DFT results

Compound; Symmetry; System; Method; Remark; Atomic volume [Å^3/atom]
hexagonal La2PtSb2; #194; -; r2SCAN; -; 29.4
orthorhombic Mg4SSe2Te; #21; -0.8% [001] uniaxial strain; PET-OMat-S (machine-learned potential); -; 27.6
tetragonal SrHfO3; #99; -; SevenNet-0 (machine-learned potential); doubtful; 14.2
monoclinic Ge6Se5Te; #12; -; MACE-MPA-0 (machine-learned potential); -; 23.8
Ag2InGaSe4; P-3m1; -; r2SCAN; -; 25.8
trigonal H2Ca2O3; #164; -1.6% [11-20] uniaxial strain; rev-vdW-DF2; -; 11.9
cubic Pb2FeBiO6; #225; -; PBEsol; doubtful; 13.5
monoclinic Cd5ZnS2Te4; #8; +1.5% (001) biaxial strain; PET-OMat-S (machine-learned potential); -; 32.1